Simulation summary

According to HSE06, B1 cesium fluoride has a calculated smallest direct band-gap energy E$_g$,dir of 7.49 eV. According to r2SCAN+rVV10, Ca2AuBi [P21/m] has a calculated smallest direct band-gap energy E$_g$,dir of 0.95 eV. At the HSE06 level, PbSbO2Cl [Cmcm] shows a calculated smallest direct band-gap energy E$_g$,dir of 2.80 eV and a calculated fundamental gap including spin–orbit effects of 2.65 eV. At the HSE06 level, LiAg2VO4 [C2/c] shows a calculated smallest direct band-gap energy E$_g$,dir of 2.72 eV. At the PBE level, double perovskite strontium zinc tungstate [P2$_1$/c, monoclinic] shows a calculated smallest direct band-gap energy E$_g$,dir of 3.28 eV. At the HSE06 level, P2I7O6Cl5 [P1] shows a calculated smallest direct band-gap energy E$_g$,dir of 2.45 eV. At the r2SCAN+U level, Ca$_2$Cu$_3$Mn$_3$O$_{12}$ [P-1, triclinic] shows a calculated smallest direct band-gap energy E$_g$,dir of 0.14 eV. At the r2SCAN level, KO$_8$P$_2$Ta [C2/m, monoclinic] shows a calculated smallest direct band-gap energy E$_g$,dir of 4.13 eV. According to HSE06, Na2Tl10O5I2 [C2/m] has a calculated smallest direct band-gap energy E$_g$,dir of 1.27 eV. At the r2SCAN+rVV10 level, CuGe$_2$NaO$_6$ [Cm, monoclinic] shows a calculated smallest direct band-gap energy E$_g$,dir of 1.93 eV. According to PBE, NdSeCl [Pnma] (remark: 4f levels left out) has a calculated smallest direct band-gap energy E$_g$,dir of 1.19 eV. At the HSE06 level, AgBiS2 [P63/mmc] shows a calculated smallest direct band-gap energy E$_g$,dir of 1.79 eV.